Computed values

At the GGA-PBEsol level, the (11-20) surface plane of Mg₄Pd₃Au (space group R-3m) (6.7 Å film) shows a density of states within about 0.2 eV of the Fermi level of 0.410 states/eV per atom. According to r²SCAN, a Ti_Zr center (site 1 of 3) in HfZr₃Sn₂N₂ (space group P3m1) (1 in 12) has a substitution energy of 0.27 eV. According to PBEsol+DMFT, a neutral Zn vacancy in ZnCrPO5 (space group P-1) (32-atom cell) has a largest lasting moment of a d shell in the paramagnet of 2.915 μB and a largest instantaneous moment of a d shell of 3.066 μB. According to PET-OMat-S (machine-learned potential), BaSrMgZnN (space group Pmmm) has a formation energy of -0.30 eV per atom. At the GGA-PBEsol level, the (001) surface of La3FeC3 (space group Cmcm) (13.6 Å film) shows a work function of 2.77 eV. According to r²SCAN, Ta₄NbTe₄ (space group I4/m) (remark: doubtful: it relaxed to a cell whose proportions differ from the given one's by over 8%) has a density of states within about 0.4 eV of the Fermi level of 0.419 states/eV per atom, a shear modulus (Hill average) of 31.67 GPa, a Young's modulus (Hill average) of 80.88 GPa, an elastic constant C11 of 86.21 GPa, an elastic constant C12 of 52.54 GPa and an elastic constant C13 of 35.31 GPa. At the vdW-DF-C09 level, the (110) surface plane of TaNiAl₂ (space group P4/mmm) (10.0 Å film) shows a work function of 4.25 eV. At the SOGGA level, the (001) surface plane of CoCr₂Se₄ (space group C2/m) (16.3 Å film) shows a work function of 4.73 eV.